Simulation summary

crystal	symmetry	system	functional	perpendicular strain ε_⊥ along the (0001) normal [%]
manganese sulfide	R-3m	-0.75% (0001) biaxial strain	DFT-PBE	0.631
Ag3AsO3	R3c	+2% (0001) biaxial strain	DFT-PBEsol	-2.047
zinc sulfide	P63mc	-0.8% (0001) biaxial strain	DFT-PBEsol	0.529
Nb3ReS4Se4	P3m1	+2% (0001) biaxial strain	r2SCAN+D3(BJ)	-0.570